First-principles data

r²SCAN gives Pt on Cu's site at the coherent twin boundary on (111) in Cu (Fm-3m) (remark: not checked against measurements) an E_seg at the site nearest the fault plane, negative for binding of 0.000 eV and an E_seg at the most stable site near the fault, negative for binding of -0.005 eV.
r²SCAN predicts that substitutional Pb solute on the Ru site at a coherent (10-11) twin boundary in ruthenium (P63/mmc, no. 194) (remark: not checked against measurements) has a segregation energy at the smaller site in the fault plane (negative = bound) of -0.087 eV and an E_seg at the most stable site near the fault, negative for binding of -0.293 eV.
PBEsol on rescaled r2SCAN geometries (VASP) predicts that substitutional C solute on the In site at a coherent (111) twin boundary in indium phosphide (F-43m, no. 216) (ortho-twin, in the +1 charge state) (remark: not checked against measurements; uncertain by about 0.005 eV from the potential step across the fault) has a dopant segregation energy at the site closest to the fault plane, taken from the side of the polar fault with the lower dopant energy, negative values meaning segregation is favored of 0.042 eV and a dopant segregation energy at the most favorable site near the fault, taken from the side of the polar fault with the lower dopant energy, negative values meaning segregation is favored of -0.040 eV.
HSE06 on r2SCAN geometries gives In_Al at the (111) intrinsic stacking fault in aluminum arsenide (F-43m, no. 216) (q = 0) (remark: not checked against measurements) an E_seg at the site nearest the fault plane, negative for binding of -0.014 eV.
r²SCAN predicts that substitutional Al solute on the C site at a coherent (111) twin boundary in carbon (Fd-3m, no. 227) (q = -1) (remark: not checked against measurements) has an E_seg at the site nearest the fault plane, negative for binding of -0.260 eV and an E_seg at the most stable site near the fault, negative for binding of -0.337 eV.
RPBE on r2SCAN geometries gives Hf replacing Ta at the peak of the γ-surface path for a 1/2[1-11] displacement on (110) in tantalum (Im-3m, no. 229) (remark: not checked against measurements) an E_seg at the site nearest the fault plane, negative for binding of -0.196 eV.
PBEsol on r2SCAN geometries predicts that Rh_Ir at the (111) intrinsic stacking fault in iridium (Fm-3m, no. 225) (remark: not checked against measurements) has an E_seg at the site nearest the fault plane, negative for binding of -0.048 eV.
HSE06 on r2SCAN geometries gives interstitial H at the I1 stacking fault on (0001) in AlN (P63mc) (charge +1) (remark: not checked against measurements) a minimum segregation energy over sites in the planar fault, for the side of the polar fault on which the defect has the lower energy, negative if bound to the fault of 0.011 eV and a dopant segregation energy at the most favorable site near the fault, taken from the side of the polar fault with the lower dopant energy, negative values meaning segregation is favored of -0.031 eV.
PBEsol on r2SCAN geometries gives Pt_Al at the (110) APB in rhodium aluminide (Pm-3m, no. 221) (displacement vector 1/2[1-11], after lateral displacement from the ideal structure) (remark: not checked against measurements; the reference site may not be converged) an E_seg at the site nearest the fault plane, negative for binding of -0.180 eV.
PBEsol on r2SCAN geometries predicts that Al_Ga at the (11-20) prismatic stacking fault in gallium nitride (P63mc, no. 186) (displacement vector 1/2[1-101], charge state 0) (remark: not checked against measurements) has an E_seg at the site nearest the fault plane, negative for binding of 0.010 eV and an E_seg at the most stable site near the fault, negative for binding of -0.047 eV.
r2SCAN (VASP) gives B_Si at the (111) intrinsic stacking fault in silicon carbide (F-43m, no. 216) (q = -1) (remark: not checked against measurements; uncertain by about 0.01 eV from the potential step across the fault) a dopant segregation energy at the site closest to the fault plane, taken from the side of the polar fault with the lower dopant energy, negative values meaning segregation is favored of 0.135 eV and a dopant segregation energy at the most favorable site near the fault, taken from the side of the polar fault with the lower dopant energy, negative values meaning segregation is favored of -0.005 eV.
RPBE on r2SCAN geometries gives substitutional Ta on the Al site at the [001](110) unstable stacking fault in ruthenium aluminide (Pm-3m, no. 221) (remark: not checked against measurements; the reference site may not be converged; the straight path's top, though a path that relaxes sideways is lower) an E_seg at the site nearest the fault plane, negative for binding of 0.719 eV and an E_seg at the most stable site near the fault, negative for binding of 0.005 eV.